Calculated properties

hcp Cu, substitutional Zn, 6.25% Zn doping, -1.2% biaxial strain in the (0001) plane | optB88-vdW | density of electronic states g(E) within roughly 0.4 eV on either side of the Fermi level: 0.303 states/eV per atom
Cs₂RbI₃ (I4/mmm, no. 139), (110) slab, 3.8 Å thick layer | PBE+D3 | ionisation energy: 5.05 eV
Ag2GeS3 (Cmc21), (010) surface, 7.0 Å film | PET-MAD-S 1.6+D3(BJ) (machine-learned potential) | surface formation energy: 0.40 J/m2
LiSr₂Ge₃ (Pnnm, no. 58), neutral Sr vacancy (11-fold site), 48-site supercell, all Δμ = 0 relative to the elemental phases | MACE-MPA-0 (machine-learned potential) | E_form: 2.31 eV
ordered Ga₀.₅Al₀.₅N (C222, no. 21), Pb replacing Al, -0.5% biaxial strain in the (110) plane (cubic {100}), 1 in 8 substituted | r²SCAN (remark: doubtful: it includes the strain energy of another functional's geometry) | substitution energy: 6.64 eV
InAl3C3 (P-6m2) | RPBE+D3 | density of electronic states g(E) within roughly 0.4 eV on either side of the Fermi level: 0.256 states/eV per atom
MgZn4Te5 (R3m), (11-20) surface, 4.4 Å film | GGA-PBE | surface formation energy: 0.19 J/m2
InGa₂Al₃N₆ (Pm, no. 6), neutral Al vacancy (site 2 of 3), 24-site supercell, all Δμ = 0 relative to the elemental phases | r2SCAN+D3(BJ)-ATM | E_form: 8.99 eV
ZrSiC₂ (Cm, no. 8) | GGA-PBEsol | theoretical density: 4.678 g/cc | average nearest-neighbor distance: 1.958 Å | lattice parameter a: 21.69 Å | lattice constant b: 3.298 Å | c lattice constant: 5.834 Å | lattice parameter β (conventional cell): 102.7 degrees
LiI (Fm-3m), (110) surface, 6.4 Å film | PBEsol+D3(BJ) | surface formation energy: 0.49 J/m2
Si, neutral native Si interstitial, 32-site supercell, all Δμ = 0 relative to the elemental phases | GGA-PBEsol | E_form: 3.34 eV
SnZnTe₂ (R3m, no. 160) | MACE-MPA-0+D3(BJ) (machine-learned potential) | bulk modulus: 28 GPa